Cl$_8$CuLi$_7$ (space group Fm$\bar{3}$m) was studied in r²SCAN, where its ΔH$_f$ equals -1.86 eV/atom. BaCs$_2$Ga$_4$O$_{32}$Sb$_8$Zn$_4$ (space group P$\bar{4}$) was studied in r²SCAN, where its density ρ equals 6.14 g/cm3 and its cohesive energy equals 4.37 eV/atom. Within r²SCAN, MnAg3Sn4 (space group P-3m1) is found to have a theoretical bandgap energy of 0.00 eV. When CrSi2 (P6222) is measured, the work function is 3.78 eV. The (0001) surface of C40 CrSi2 (space group P6222) (no spin) was studied in r²SCAN, where its vacuum work function equals 4.17 eV.